Calculated properties

NaAuHPS4 in #1 | optPBE-vdW (remark: doubtful: the cell and its end members may not have kept one structure) | alloy formation enthalpy from the P1 parent compounds Au2HPS4 and Na2HPS4 -5.674 meV per atom